Computed values

- GeZr2 in I4/mcm, tetragonal: r²SCAN density 7.05 g/cm³, energy above competing phases -25 meV/atom, cohesive energy 5.89 eV/atom, states at Fermi level 0.46 per eV per atom
- AlGeNi in F-43m, cubic: r²SCAN density 6.02 g/cm³, energy above competing phases 30 meV/atom, cohesive energy 4.46 eV/atom, states at Fermi level 0.33 per eV per atom
- Ca3Hg in Pnma, orthorhombic: r²SCAN density 3.79 g/cm³, energy above competing phases -11 meV/atom, cohesive energy 2.03 eV/atom, states at Fermi level 0.48 per eV per atom
- GaIn2Se4Tl in I222, orthorhombic: r²SCAN density 6.18 g/cm³, energy above competing phases 63 meV/atom, cohesive energy 3.10 eV/atom
- Ca2YO3 in Immm: r²SCAN density 4.39 g/cm³, energy above competing phases 97 meV/atom, cohesive energy 5.93 eV/atom, states at Fermi level 0.23 per eV per atom
- Ge2O7Y2 in P21/c, monoclinic: r²SCAN density 4.70 g/cm³, energy above competing phases 37 meV/atom, cohesive energy 6.05 eV/atom
- Nb2AlC MAX phase in P63/mmc: r²SCAN density 6.41 g/cm³, energy above competing phases 1 meV/atom, cohesive energy 6.61 eV/atom, states at Fermi level 0.39 per eV per atom; vs experiment: density = 6.5 g/cm³ (theoretical density from lattice parameters)
- CdSe4Zn3 in P-43m, cubic: r²SCAN density 5.36 g/cm³, energy above competing phases 14 meV/atom, cohesive energy 2.76 eV/atom